Computed values

Calculations on NbI₅ + SiH₃N(CH₃)₂ → Nb(N(CH₃)₂)I4 + SiH₃I (ligand exchange, gas phase) with transition-state theory with Eckart tunneling on PBE0-D3(BJ)//ωB97X-D3(BJ) (remark: not checked against measurements) yield a log10 of the high-pressure-limit rate constant (cm³ molecule⁻¹ s⁻¹) at 100 °C of -23.1, a log10 of the high-pressure-limit rate constant (cm³ molecule⁻¹ s⁻¹) at 200 °C of -21.7, a log10 of the high-pressure-limit rate constant (cm³ molecule⁻¹ s⁻¹) at 300 °C of -20.8 and a log10 of the high-pressure-limit rate constant (cm³ molecule⁻¹ s⁻¹) at 400 °C of -20.2.
With HSE06, we obtain for a C dangling bond (backed by three Si, a C adatom on the hollow site) near the interface of SiO2 on the polar faces of 4H-SiC (model 3) (a-SiO₂, 0.4 Å from interface 1 with the Si-terminated (0001) face of 4H-SiC) (remark: one site in one model; this method missed its lab check) an optical charge-transition level from charge 0 to -1, relative to the 4H-SiC VBM of 2.68 eV, a Franck-Condon relaxation energy in charge state -1 after the vertical transition from 0 of 0.54 eV, an optical charge-transition level from charge -1 to 0, relative to the 4H-SiC VBM of 1.55 eV, a Franck-Condon relaxation energy in charge state 0 after the vertical transition from -1 of 0.58 eV and a configuration coordinate displacement ΔQ for the 0/-1 transition of 1.1 amu^½ Å.
With rev-vdW-DF2//r2SCAN+rVV10, we obtain for bis(tert-butylimido)bis(dimethylamido)molybdenum adsorbed on a full inhibitor layer of butanethiol (bound by BuSH → C4H9S* + ½ H2; 5.9 per nm²) on bare Mo(110) surface (lateral cell area: 1.54 nm²) (remark: not checked against measurements) a molecular adsorption energy (negative if bound) of -0.56 eV.
Calculations on polar orthorhombic (Pca21) HfO2 with Ba on 3.12% of the cation sites and compensating vacancies on 1.56% of the O sites ((111) film at -1% biaxial strain, one quasi-random Hf31BaO63 cell, uniform polarization reversal through the tetragonal structure) with r2SCAN+rVV10 yield a V_TS per cation of 33.46 Å^3 and a calculated band gap (at the transition state) of 4.3 eV.
Calculations on a 6-atom Ni cluster on single-layer hexagonal BN (non-reacted adsorption configuration) with HSE06+D3(BJ)//r2SCAN+rVV10 (remark: the same calculation in r2SCAN+rVV10 missed its lab check; the flat form isn't level) yield an energy of the heaped or upright form less the flat-lying form of -0.35 eV.
Calculations on one He atom in a-C:H with 36 at.% H (modeled as C₉₆H₅₄) (lowest-energy site in one cell, centered 2.48 Å from the nearest atom of the pristine glass, shortest contact He–H 2.50 Å) with r2SCAN+rVV10 (remark: not checked against measurements; the glass is a bond-switching model) yield an E_sol (vs. free gas, < 0 if bound) of -0.02 eV and a vibrational zero-point contribution to the solution energy E_sol of 0.02 eV.
Calculations on the gas-phase dissociation MoPhF5 → MoF5 + Ph with r2SCAN-D4//ωB97X-D3(BJ) (remark: not checked against measurements) yield a bond cleavage energy at 0 K of 1.65 eV.
Calculations on an O atom (bonded to 2 In and 2 Zn; 3.75 Å from the defect) at an O vacancy (charge +2; the missing O was bonded to 2 In and 2 Zn; nearest metals Zn at 1.9 Å, In at 2.2 Å, In at 2.3 Å, Zn at 2.6 Å and Ga at 3.2 Å) in amorphous In-Ga-Zn oxide (In:Ga:Zn = 5:1:6) with r2SCAN (remark: such values missed their lab check; a learned potential made the glass) yield a C_Q (e²qQ/h) of ¹⁷O of 2.29 MHz and a quadrupole asymmetry parameter η of 0.54.
Calculations on Ni_Si in Si-I (charge -2, spin 1, about C3v symmetry, nucleus: Si with 1 Ni at 2.26 Å and 3 Si at 2.35 to 2.37 Å, 2.26 Å from the atom with the most spin, mean of 3 alike) with PBEsol on HSE06 geometries yield a spin-up minus spin-down electron count in the atom's Voronoi cell of 0.160 electrons.
With RPBE//r2SCAN+rVV10, we obtain for the reaction MoF6 → MoF5* + F* (dissociative adsorption) on clean (0001) facet of α-phase Al₂O₃ (1.37 nm² slab cell) (remark: r2SCAN+rVV10 missed its lab check on barriers; a barrierless path may exist; a lower path may exist; the path was followed in a higher electronic state; the saddle covers only part of the step; the saddle may be that of another motion; the surface has already gained unpaired spins) an E_a from the adsorbed state of 0.93 eV.
With r2SCAN-D4/SMD//B3LYP-D4, we obtain for the reaction in which peroxyacetic acid oxidizes the Si–Ge bond of Si(OSiH₃)₃-GeH₃, a molecular model of SiGe underneath its native oxide, in water (3 more waters included explicitly, 1 mol dm⁻³ etchant, oxidation proceeds stepwise) (remark: this method missed its lab check; ωB97M-V's barriers for Ge and SiGe are far above those from measured etch rates) a Gibbs free energy barrier at 25 °C (largest rise from the reactants or any preceding minimum) of 59.1 kJ/mol and a log10(k_Eyring/s⁻¹) per bond at 25 °C with 1 mol/L etchant of 2.4.
With r2SCAN, we obtain for Zn at the symmetric (10-12)[1-210] tilt GB in Ru (hcp) (solute coverage of 1.46 nm⁻²) (remark: this method missed its lab check) a minimum segregation energy over all sites, relative to the most stable bulk Ru site (negative if bound) of -0.56 eV.
Calculations on a Ga atom (bonded to 5 O at 1.84 to 2.07 Å) in amorphous phase of In-Ga-Zn-O with 2:1:3 cation stoichiometry (undefected host, quenched structure no. 1) with r2SCAN with semicore states (remark: such values missed their lab check; a learned potential made the glass) yield a C_Q (e²qQ/h) of ⁷¹Ga of -14.9 MHz.
Calculations on an In atom (bonded to 6 O at 2.08 to 2.46 Å) in amorphous In-Ga-Zn oxide (In:Ga:Zn = 4:1:1) (defect-free, quenched sample 3) with LAK on r2SCAN geometries (remark: such values missed their lab check, which had only other elements; a learned potential made the glass) yield a ¹¹⁵In quadrupolar coupling constant C_Q of -113 MHz.
Calculations on N on O's site in amorphous In-Ga-Zn oxide (In:Ga:Zn = 2:1:1) (at an O site originally bonded to Zn at 1.97 Å, In at 2.16 Å, In at 2.18 Å, In at 2.26 Å) with HSE06 (relaxed in HSE06) (remark: a learned potential made the glass; not checked against measurements, and a related check on crystals missed; one site in one model) yield an energy change on filling the oxygen vacancy from ½N₂ (charge 0 before and -1 after, Fermi level at the conduction band edge, negative if favourable) of 0.44 eV and an energy change on filling the oxygen vacancy from ½N₂ (charge +2 before and -1 after, Fermi level at the conduction band edge, negative if favourable) of 0.62 eV.
Calculations on B on Ge's site in zinc-blende GeSi [F-43m] (ordered model, charge -1, no free-carrier scattering, 1e20 defects/cm³) with PBEsol (partly with r2SCAN force constants) + T-matrix and Boltzmann transport (remark: the same calculation in r2SCAN missed its lab check on dopants that give free carriers; the real, disordered material conducts heat much less well) yield a lattice thermal conductivity at 300 K with a boundary scattering length of 20 nm of 7.35 W/(m K), a lattice thermal conductivity at 300 K with a boundary scattering length of 100 nm of 16.0 W/(m K) and a lattice thermal conductivity at 300 K with a boundary scattering length of 1000 nm of 34.7 W/(m K).
With HSE06, we obtain for Cr_Zr in monoclinic ZrO₂ [P2₁/c, no. 14] (M_tot = 2 μ_B at q = 0, M_tot = 3 μ_B at q = -1) a configuration coordinate displacement ΔQ for the 0/-1 transition of 2.17 amu^½ Å and a largest atomic displacement between the 0 and -1 charge states of 0.16 Å.
Calculations on the band of the O-H stretch of OH bonded to Si (2 modes per cell) at the reacting site before the step O-H* + Si(nPr)(OMe)3 → O-Si(nPr)(OMe)2* + MeOH on SiO₂ (amorphous, surface OH: 4.1 nm⁻²) (lateral cell size 1.5 nm²) with PBEsol (remark: such values missed their lab check in r2SCAN+rVV10; one small patch, and a learned potential made the glass) yield a harmonic freq. (intensity-weighted avg.) of 3743 1/cm.
Calculations on Cuᵢ in zincblende InP [F-43m, no. 216] with r2SCAN+rVV10 yield a QTAIM charge of the Cu atom with the defect in the +1 charge state of 0.28 e.
Calculations on the gas-phase dissociation W(OMe)2 → W(OMe) + OCH3 with ωB97M-V//ωB97X-D3(BJ) (remark: not checked against measurements; a ground state's spin is unsure) yield a bond cleavage energy at 0 K of 5.16 eV.
With r2SCAN, we obtain for v_V in Al₃V [I4/mmm, no. 139] (D0_22 structure) (remark: not checked against measurements; uses lower magnetic states in which it wasn't relaxed) an activation volume of migration in the basal plane of 6.4 Å^3, a harmonic TST attempt frequency (Vineyard) for basal-plane hops of 200 THz and a magnitude of the imaginary frequency at the saddle point for basal-plane migration of 2.0 THz.
With B2GP-PLYP-D3(BJ)//ωB97X-D3(BJ), we obtain for gaseous Zn(NH2)2 (name: diamidozinc) (remark: not checked against measurements) a vertical IE of 9.25 eV and an adiabatic ionisation energy of 8.66 eV.
Calculations on lone manganese atom on a free-standing one-layer 1T-PtS₂ membrane with one missing S atom in the top face with HSE06+rVV10 on r2SCAN+rVV10 geometries (remark: the same calculation in r2SCAN+rVV10 missed its lab check) yield a saddle-point energy for passing through, measured from the free-atom limit of -1.58 eV and a transition-state energy for passing through the sheet, relative to an adatom on the pristine sheet of 0.76 eV.
With r2SCAN with semicore states, we obtain for an O atom (bonded to 2 In, 1 Ga and 1 Zn at 1.88 to 2.21 Å) in a-InGaZnO₄ cooled at a rate of 3 × 10¹² K/s (undefected host, quenched structure no. 8) (remark: such values missed their lab check; a learned potential made the glass; the sign means little, as η is near 1) a C_Q (e²qQ/h) of ¹⁷O of 1.74 MHz.